r2SCAN meta-GGA gives orthorhombic Pd3Pt3Cu2 in Pmmm, No. 47 a nearest neighbours (Pd–Cu) of 2.71 Å, a nearest neighbours (Pd–Pt) of 2.71 Å and a nearest neighbours (Pt–Pt) of 2.72 Å. r2SCAN meta-GGA predicts that hexagonal Hf5Ge3 in P63/mcm, No. 193 has a nearest neighbours (Hf–Ge) of 2.72 Å and a nearest neighbours (Hf–Hf) of 2.77 Å.